* clean TiN(100), reaction ZrCp(NMe2)3 → Zr(C5H5)(NMe2)2* + NMe2* (ZrCp(NMe2)3 = (cyclopentadienyl)tris(dimethylamido)zirconium) at a full inhibitor layer of aniline (bound by aniline → C6H6N* + ½ H2; 4.5 per nm²), less one molecule per cell,, simulation cell cross-section 1.78 nm²: rev-vdW-DF2//r2SCAN+rVV10 (remark: not checked against measurements) transition-state energy relative to the separated reactants 1.29 eV, activation energy from the adsorbed state 1.99 eV, shift of the transition-state energy by the inhibitor, inhibited less uninhibited surface, each at its best site 2.42 eV, reaction energy to the adsorbed products, relative to the separated reactants -0.39 eV
* clean (0001) facet of Ru, reaction C3H8N* + H2O → NMe3 + OH* at a full inhibitor layer of trimethylamine (bound by NMe3 → C3H8N* + ½ H2; 3.2 per nm²), simulation cell cross-section 1.57 nm²: optB88-vdW//r2SCAN+rVV10 (remark: r2SCAN+rVV10 missed its lab check on layers' densities and losses) transition-state energy relative to the separated reactants 0.41 eV, reaction energy to the adsorbed products, relative to the separated reactants -0.49 eV, overall energy change of reaction from isolated reactants to isolated products 0.36 eV, energy of the separated products relative to the separated reactants, with surface annealing 0.10 eV, reaction energy for desorption of the gaseous product 0.86 eV
* bare Cu(111), reaction [C12H28NSi]* + HfCp(NMe2)3 → NMe2* + [C12H28NSi]Hf(C5H5)(NMe2)2* (HfCp(NMe2)3 = (cyclopentadienyl)tris(dimethylamido)hafnium) at a full inhibitor layer of (dimethylamino)dimethyl(octyl)silane (bound by SiMe2(nOct)(NMe2) → SiC12H28N* + ½ H2; 1.3 per nm²), 1.48 nm² cell: optB88-vdW//r2SCAN+rVV10 (remark: not checked against measurements) transition-state energy relative to the separated reactants 1.53 eV, activation energy from the adsorbed state 2.53 eV, reaction energy to the adsorbed products, relative to the separated reactants 0.39 eV
* amorphous HfO2 with 6.7 OH/nm², reaction [C6H6N]* + HfCp(OMe)3 → OMe* + [C6H6N]Hf(C5H5)(OMe)2 (HfCp(OMe)3 = (cyclopentadienyl)trimethoxohafnium) at a full inhibitor layer of aniline (bound by aniline + OH* → C6H6N* + H2O; 4.2 per nm²), simulation cell cross-section 1.19 nm²: HSE06-D3(BJ)//r2SCAN+rVV10 (remark: not checked against measurements; one patch of a glass that a learned potential made) transition-state energy relative to the separated reactants 1.08 eV, activation energy from the adsorbed state 1.81 eV, reaction energy to the adsorbed products, relative to the separated reactants -0.82 eV, overall energy change of reaction from isolated reactants to isolated products 0.03 eV
* clean (110) facet of W, reaction HfCl4 → HfCl3* + Cl* at a full inhibitor layer of aniline (bound by aniline → C6H6N* + ½ H2; 2.7 per nm²), simulation cell cross-section 1.48 nm²: optB88-vdW//r2SCAN+rVV10 (remark: not checked against measurements; from a constrained structure, not a true saddle; the top may be a constrained point on the way into the layer) transition-state energy relative to the separated reactants -0.63 eV, shift of the transition-state energy by the inhibitor, inhibited less uninhibited surface, each at its best site 1.81 eV
* amorphous SiO2 with 4.1 OH/nm², reaction O-H* + Ru(tmm)(CO)3 → O-Ru(CO)3(tmm·H)* (Ru(tmm)(CO)3 = tricarbonyl(trimethylenemethane)ruthenium) at a full inhibitor layer of benzoic acid (bound by PhCOOH + OH* → C7H5O2* + H2O; 3.4 per nm²), less one molecule per cell,, simulation cell cross-section 1.45 nm²: rev-vdW-DF2//r2SCAN+rVV10 (remark: not checked against measurements; one patch of a glass that a learned potential made; the slab has a lower form) transition-state energy relative to the separated reactants 1.35 eV, activation energy from the adsorbed state 2.11 eV, shift of the transition-state energy by the inhibitor, inhibited less uninhibited surface, each at its best site 1.11 eV, reaction energy to the adsorbed products, relative to the separated reactants 0.79 eV
* amorphous MoO3 with an OH density of 4.1 nm⁻², as a model of native Mo oxide, reaction O-H* + Ru(tmm)(CO)3 → O-Ru(CO)3(tmm·H)* (Ru(tmm)(CO)3 = tricarbonyl(trimethylenemethane)ruthenium) at a full inhibitor layer of pyridine (bound by pyridine → C5H4N* + H*; 2.0 per nm²), less one molecule per cell,, simulation cell cross-section 1.46 nm²: r2SCAN+rVV10 (remark: not checked against measurements; a structure isn't fully relaxed; from a constrained structure, not a true saddle; one patch of a glass that a learned potential made) transition-state energy relative to the separated reactants -0.04 eV, activation energy from the adsorbed state 0.76 eV, shift of the transition-state energy by the inhibitor, inhibited less uninhibited surface, each at its best site -0.09 eV
* clean (110) facet of Mo, reaction Si(OH)(OtBu)3 → Si(OH)(OtBu)2* + OtBu* (Si(OH)(OtBu)3 = tris(tert-butoxy)(hydroxy)silane) at a full inhibitor layer of (dimethylamino)trimethylsilane (bound by SiMe3(NMe2) → SiC5H14N* + ½ H2; 2.0 per nm²), simulation cell cross-section 1.54 nm²: optB88-vdW//r2SCAN+rVV10 (remark: not checked against measurements; a higher saddle may lie on the way; from a constrained structure, not a true saddle; the inhibitors move aside, over an unknown barrier) transition-state energy relative to the separated reactants 2.68 eV, activation energy from the adsorbed state 3.67 eV, shift of the transition-state energy by the inhibitor, inhibited less uninhibited surface, each at its best site 4.19 eV
* hydroxylated rutile SnO2(110) carrying 4.7 terminal OH per nm² and 4.7 bridging OH per nm², reaction O-H* + HfCl4 → O-HfCl3* + HCl at a full inhibitor layer of (dimethylamino)trimethylsilane (bound by SiMe3(NMe2) + H* → SiC3H9* + C2H7N; 2.3 per nm²), simulation cell cross-section 1.29 nm²: HSE06-D3(BJ)//r2SCAN+rVV10 (remark: not checked against measurements; from a constrained structure, not a true saddle; sensitive to the slab's thickness) transition-state energy relative to the separated reactants 1.19 eV, activation energy from the adsorbed state 1.61 eV, shift of the transition-state energy by the inhibitor, inhibited less uninhibited surface, each at its best site 2.46 eV
* OH-terminated hexagonal La2O3(0001) at a coverage of 10.0 OH nm⁻², reaction [C4H9S]* + HfCl4 → Cl* + [C4H9S]HfCl3 at a full inhibitor layer of butanethiol (bound by BuSH + OH* → C4H9S* + H2O; 5.8 per nm²), simulation cell cross-section 1.20 nm²: HSE06-D3(BJ)//r2SCAN+rVV10 (remark: not checked against measurements; a higher saddle may lie on the way; from a constrained structure, not a true saddle; other bonds change too; the slab has a lower form; the surface has many forms, and lower ones may exist) transition-state energy relative to the separated reactants 1.71 eV, activation energy from the adsorbed state 2.13 eV
* wurtzite-structure (B4) CoO(0001) with 5.7 bridging OH per nm², standing in for the native oxide of cobalt, reaction O-H* + Hf(NMe2)4 → O-Hf(NMe2)3* + HNMe2 (Hf(NMe2)4 = tetrakis(dimethylamido)hafnium) at a full inhibitor layer of 3-hexyne (bound by hexyne + H* → C6H11*; 2.8 per nm²), less one molecule per cell,, simulation cell cross-section 1.40 nm²: r2SCAN+rVV10 (remark: not checked against measurements; the top may be a constrained point on the way into the layer) transition-state energy relative to the separated reactants -0.44 eV
* (2×1)-reconstructed Si0.5Ge0.5(100) with each dimer atom capped by one H, reaction Ge-H* + RuO4 → Ge-(RuO4·H)*, simulation cell cross-section 1.22 nm²: rev-vdW-DF2//r2SCAN+rVV10 (remark: r2SCAN+rVV10 missed its lab check on barriers; one random arrangement of the alloy) transition-state energy relative to the separated reactants -0.35 eV
* amorphous Al2O3 with 7.2 OH/nm², reaction [C8H18O3P]H* + MoCl5 → [C8H18O3P]MoCl4* + HCl at a full inhibitor layer of octylphosphonic acid (bound by OctPO3H2 → OctPO3H2*; 4.5 per nm²), simulation cell cross-section 1.11 nm²: r2SCAN+rVV10 (remark: not checked against measurements; from a constrained structure, not a true saddle; one patch of a glass that a learned potential made; the reference layer relaxed to a lower form; the slab has a lower form) transition-state energy relative to the separated reactants 2.03 eV, activation energy from the adsorbed state 2.61 eV